Crystal & System & Method & Remark & E$_{onset}$(with defect) − E$_{onset}$(without defect) for the same atom's O K-edge absorption [eV] & O K-edge XANES centroid shift (same atom, with defect minus without) [eV] \\
\hline
amorphous InGaZnO4 (cooled at 3 K/ps) & O atom (neighbours Ga at 1.77 Å (which has 3 O), Ga at 1.83 Å (4 O), Zn at 2.08 Å (5 O); 3.12 Å from the defect) at an O vacancy (charge +2; the missing O was bonded to 1 In, 1 Ga and 1 Zn; nearest metals In at 2.1 Å, Ga at 2.4 Å, Zn at 2.7 Å, Ga at 3.6 Å and Ga at 3.7 Å) & r2SCAN with half a core hole & such values missed their lab check; a learned potential made the glass; includes a lasting rearrangement of the glass & -1.27 & -0.29 \\